Formula  Symmetry  Case  Theory  Remark  Enthalpy of formation [eV per atom]
AlFe₃Y₂  P6₃/mmc  -  vdW-DF2  doubtful: it includes the strain energy of another functional's geometry  -0.24
hexagonal InYO₃  P6₃cm  -  r2SCAN+D3(BJ)  -  -2.91
MgAuCu2  I4/mmm  -  HSE06  -  -0.25
Cu₂Rh  P3̄m1  -  SevenNet-l3i5 (machine-learned potential)  -  0.06
TiInK₂Cl₆  R3̄  -  r²SCAN  -  -1.87
ZrHfY₄C₆  C2/m  -  PBEsol  -  -0.33
Ba3SrTaNbO9  P3m1  -  LDA  doubtful: it includes the strain energy of another functional's geometry  -3.30
Ca3AuIn3Si2  P-62m  -  r²SCAN  -  -0.59
Zn₂HgS₃  Pmm2  -  r²SCAN  -  -0.72
In₂Sb₄Se₄Te₅  Cm  -  r2SCAN+D3(BJ)  -  -0.28
GaNb₂C  R3̄m  -  r2SCAN+D3(BJ)-ATM  doubtful: it includes the strain energy of another functional's geometry  -0.55
CaPtGe  P21/c  -  optB86b-vdW  doubtful: it includes the strain energy of another functional's geometry  -0.91
AlNi₂Mo  P4/mmm  -  r²SCAN  -  -0.32
Cu2TeBr6  R-3  sheet, 1 layer  rVV10  -  -0.49
Al₅Ir₄Nb  P4/mmm  -  rVV10  doubtful: it includes the strain energy of another functional's geometry  -0.78
Mo2RuCu  P4mm  -  PBEsol  -  0.22